| Compound | Theory | Remark | Migration energy of the substitutional ruthenium–iridium vacancy complex [eV] |
|---|---|---|---|
| diffusion of Ru through the fcc Ir lattice | RPBE | the same calculation in r2SCAN missed its lab check; not relaxed in its magnetic state | 2.68 |